Within r²SCAN, hexagonal BiMn₂As (P6̄m2) is found to have an electronic DOS in a window of about ±0.2 eV centered on the Fermi energy of 0.493 states/eV per atom, an avg. Fermi velocity v_F of 4.890 10⁵ m/s, a spin polarization near the Fermi level of -16.55 % and a largest local magnetic moment (spin contribution) of 3.568 μB.